When the (110) surface of CuPtSb [F-43m] (8.6 Å thick) is calculated with AM05, the WF is 4.7 eV.
We ran r²SCAN on a slab model of the (11-20) surface of CIrV2 (around 7 Å in thickness, indices relative to the ordered structure's axes, outermost Ir exchanged for Ru) and found that its WF is 4.0 eV.
We ran r²SCAN on the (10-10) surface of Ca2Cu4SiGe [P-3m1] (3.5 Å film) (remark: doubtful) and found that its WF is 3.4 eV.
We ran GGA-PBEsol on the (010) surface of CoIr2Sc3 [Cmmm] (13.4 Å thick) and found that its WF is 4.0 eV.
We ran TM on the (100) surface of MnP-type AsRh (8.4 Å thick) and found that its WF is 4.8 eV.
We ran optB88-vdW on the (10-10) surface of Rh3SiY2 [P63/mmc] (14.2 Å thick) and found that its WF is 3.4 eV.
When a slab model of the (001) surface of NiSi (≈8 Å thick, Ni → Ti substitution at the outermost Ni sites) is calculated with MGGAC, the WF is 4.6 eV.
When the (001) surface of Ge2NbSc2Ti [P-4m2] (22.0 Å thick) is calculated with TASK, the WF is 2.1 eV.
When the (100) surface of Mo4Zr [I4/m] (10.7 Å thick) is calculated with HSE06, the WF is 4.3 eV.
We ran HISS on the (110) surface of Ba3LaS4 [P2/c] (11.1 Å thick) and found that its WF is 1.3 eV.
When the (101) surface of WGe2 [I4/mmm] (6.1 Å film) is calculated with HSE06, the WF is 4.9 eV.
When a freestanding sheet of Se3Sn2 [R-3m] (thickness of 2 layers) is calculated with mTASK, the WF is 4.8 eV.